Simulation summary

Formula & Case & Theory & Remark & Result \\
\hline
otherwise H-covered Si(110) & reaction SiHCl3(g) → SiHCl2* + Cl* (dissociative adsorption) at two top atoms that surface each other across a trough (bare Si and bare Si), 1.25 nm² cell & r2SCAN+rVV10 & not checked against measurements & adsorption energy prior to reaction, negative for binding -0.30 eV; energy change on going from the separated reactants to the product -2.18 eV \\
hydroxylated (101) face of α-cristobalite (SiO$_2$) bearing 4.9 Q³ silanols per nm² & etch step (*CH2)2(*O)SiF + HCl(g) → (*CH2)2SiClF + *OH (HCl breaking the Si-O back bond; CH2 in place of two of the site's O neighbours), 1.63 nm² surface cell & r2SCAN+rVV10 & not checked against measurements & pre-reaction adsorption energy (negative = favorable) -0.52 eV; E$_{rxn}$ (product minus isolated reactants) 0.45 eV \\